Computed values

* A15 Ta3Au, Cu_Ta defect, on 1 of 24 sublattice sites: r2SCAN unit-cell parameter a 5.194 Å, average bond length at the dopant site (14 nearest neighbors) 3.000 Å, relative change in volume per atom -0.920 %
* Nb6FeSn2 (P31m): PBEsol+DMFT maximum dynamically screened moment of a d shell in the paramagnetic state 0.196 μB, largest unscreened (instantaneous) d-shell local moment 1.790 μB
* Nb2Co3Sn (P63/mmc), (10-10) surface, 4.3 Å film: r2SCAN density of states within about 0.2 eV of the Fermi energy 0.792 states/eV per atom, highest spin moment of any atom 1.789 μB
* Heusler MnFe2Si, In_Si defect, on 1 of 8 sublattice sites: mBEEF (remark: doubtful: the run may have ended in a false, metastable or unconverged electronic or spin state) density of states within about 0.4 eV of the Fermi energy 1.034 states/eV per atom, spin polarization near E_F -26.34 %, net spin magnetic moment per cell 45.75 μB, highest spin moment of any atom 2.629 μB
* Sr2PtNSb (P4/mmm), Sn_Sb defect, on 1 of 6 sublattice sites: PET-OMat-S (machine-learned potential) substitution energy 0.68 eV
* Ba2AgSbO6 (I4/m), (100) facet, d_slab = 11.2 Å: HSE03 ionisation energy 6.41 eV
* Cd2Hg4Zn6Te3Se9 (Fmm2): MACE-MPA-0 (machine-learned potential) formation enthalpy -0.48 eV/atom
* SrScCuTe3 (Cmcm), (110) facet, d_slab = 8.0 Å: r2SCAN electron affinity (EA) 3.40 eV
* CsHSe (P21/m), (010) surface, 11.1 Å film: PBEsol electron affinity (EA) 1.59 eV
* Pt6Pd2B (Fm-3m), Cu_Pt defect, on 1 of 24 sublattice sites: HSE06 (remark: doubtful: it includes the strain energy of another functional's geometry) substitution energy -0.53 eV
* Ca2CoCuN2 (Pmmm), Ir_Co defect, on 1 of 4 sublattice sites: r2SCAN net spin magnetic moment per cell 0.051 μB, highest spin moment of any atom 1.520 μB
* YInGeS4 (P21), Sc_Y defect, on 1 of 4 sublattice sites: rMS-RPBEl (remark: doubtful: it includes the strain energy of another functional's geometry) substitution energy 0.92 eV
* SrPuO4 (R-3m), P_O defect (4-fold site), on 1 of 16 sublattice sites: HSE06 (remark: doubtful: the cells may be in different spin or electronic states, so their differences needn't come from the stated change) substitution energy 6.15 eV
* TiNi6Al (P4/mmm): PBEsol mean atomic volume 11.1 Å³/atom
* Sc2IrBiO8 (Cmmm), neutral F_i defect, 24 atoms per supercell: r2SCAN (remark: not the ground state) net spin magnetic moment per cell 3 μB, highest spin moment of any atom 0.704 μB
* LaPtGa2, (001) film, film thickness ~9 Å, plane indexed on the ordered lattice, Al replacing the outermost Ga atoms: PBEsol work function Φ 3.97 eV
* V2OF4 (P-1), neutral O_i defect, 28 atoms per supercell: HSE06 largest host-atom relaxation distance 1.912 Å
* Cr4InAlC2 (P-6m2): BEEF-vdW density of states within about 0.2 eV of the Fermi energy 0.878 states/eV per atom
* AgTl2CrCl6 (C2/m), (010) facet, d_slab = 6.9 Å: PBEsol magnetic moment per atom 0.30 μB/atom
* AgCu8Se6 (R-3), I_Se defect, on 1 of 12 sublattice sites: LDA density of states within about 0.4 eV of the Fermi energy 0.505 states/eV per atom
* Cd2Zn3STe4 (R3m), (11-20) facet, d_slab = 4.3 Å: LDA (remark: doubtful: it includes the strain energy of another functional's geometry) E_surf 0.25 J/m²
* InGa2N2As (P3m1): SevenNet-l3i5 (machine-learned potential) mean atomic volume 16.7 Å³/atom
* ScPt2Zn (I-4m2): HSEsol calculated VBM–CBM gap 0.00 eV
* NaAuO2 (Cmcm), (100) surface, 3.6 Å film: HSE06 mean nearest-neighbour distance 2.046 Å, film thickness t from the outermost nuclear positions 1.435 Å, shortest interatomic distance 1.979 Å